{"compound": "K2Se2S", "space_group": "Cmc21", "method": "HSE06", "computed least direct gap [eV]": 2.03}